| crystal | system | functional | quadrupole coupling eQVzz/h of ²⁵Mg [MHz] | net spin on the atom (in its Voronoi cell) [electrons] |
|---|---|---|---|---|
| B1 MgO | N_O-Ga_Mg pair, charge +1, spin 1/2, about C2v symmetry, nucleus: Mg with 5 O at 2.08 to 2.11 Å and 1 N at 2.22 Å, 2.22 Å from the atom with the most spin | PBEsol on HSE06 geometries | 0.38 | -0.003 |